First-principles data

crystal	symmetry	system	method	remark	result
Fe3(PO4)2·8H2O(2 2 -1) surface	C2/m, No. 12	top layer 2 H (out of FePOH2), then H, O2H (out of O3H2), O (out of OH), H (out of OH), OH (out of O3H2), FePO (out of FePOH2) and OH2	r²SCAN+U+rVV10	-	γ_surf 0.56 J/m^2
Ca4PtZn3	Pmm2	(001) surface, ending in Ca over Zn and, on the other side, ending in Ca over Pt	r2SCAN	-	average surface energy 0.57 J/m^2; mean tensile surface stress averaged over in-plane directions 0.7 N/m
melilite-type Sr2MnGe2O7(1 1 0) surface	-	top layer half a plane of Mn, then 2 O	r²SCAN+U	-	sphere-integrated magnetic moment of the topmost manganese atoms 4.09 μB
Ag2OF2	C2/m, No. 12	neutral Ag monovacancy (VAg), 4i, frac. coords. 0.17 0 0.86, μ_Ag at the Ag-rich limit	r2SCAN	-	formation energy 0.76 eV
CaNb2O4	Pbcm, No. 57	H interstitial defect (H_i)	HSE06	-	charge-state transition level (+/-) referenced to the VBM 0.67 eV; charge-state transition level (+/-) under the CBM 1.40 eV
Nb5Mn4P4(1 1 0) surface	I4/m, No. 87	top layer half a plane of Nb, then Nb and P	r2SCAN	-	direction-averaged surface stress (tensile positive) 0.7 N/m
Ba3In2P4	C2/c	In on Ba's site, site 4e at 0 0.1 0.25	r²SCAN+rVV10 with HSE06 band edges	further charges may be stable	number of singly occupied orbitals in the +1 charge state 0.00; number of singly occupied orbitals in the 0 charge state 1; number of singly occupied orbitals in the -1 charge state 0.00
rock salt TiC	-	V_C-mediated O_C diffusion	r2SCAN	-	ΔEm for 3D migration 3.31 eV; energy of the highest saddle point for an impurity jump 3.31 eV
Cu2HgSnTe2Se2	C2, No. 5	Hg monovacancy (VHg), at the chemical potential limit most favorable to the defect	r²SCAN+rVV10 with HSE06 band edges	-	formation energy at the VBM for charge state 0 1.14 eV; formation energy at the VBM for charge state -1 1.19 eV; formation energy at the VBM for charge state -2 1.36 eV
VxGe1−xO2 (x = 0.125)	P42/mnm, No. 136	disordered solid solution	r²SCAN+U	-	E_form -1.99 eV per atom
Ba2OTe	P4/nmm, No. 129	F on the Te site (FTe)	DD-RSH-CAM	-	charge-state transition level (+/0) referenced to the VBM 2.96 eV; charge-state transition level (+/0) under the CBM 0.25 eV
MgGa5O8(1 1 1) surface	F-43m, No. 216	top layer half a plane of Ga, then Mg and, on the other side, top layer half a plane of Ga, then Ga and 3 O	r2SCAN	-	mean tensile surface stress averaged over in-plane directions 2.8 N/m